compound, system, method, remark, result
monoclinic P21/c ZrO2 co-doped with La (6.25%) and Mo (3.12%) on the cation sublattice, "fully relaxed, single Zr29La2MoO64 SQS", LDA, -, mean static permittivity (at fixed strain) 21.0; lowest principal static permittivity (at fixed strain) 16.8; middle principal static permittivity (at fixed strain) 21.9; highest principal static permittivity (at fixed strain) 24.1
tetragonal P42/nmc Hf0.5Zr0.5O2 with Gd substituting 6.25% of the cation sites and charge-compensating vacancies on 1.56% of the O sites, "Hf15Zr15Gd2O63 SQS supercell, one configuration, matched to the polar phase's (001) plane at -2% biaxial strain, own lowest-energy orientation", r²SCAN, "the same calculation in r2SCAN+rVV10 missed its lab check; the tetragonal cell is distorted, and is tetragonal only on average", "mean static permittivity (at fixed strain) 34.8; static permittivity normal to the film (at fixed strain, with its fourfold axis along the film's normal) 21.0; lowest principal static permittivity (at fixed strain) 21.0; middle principal static permittivity (at fixed strain) 39.7; highest principal static permittivity (at fixed strain) 43.6"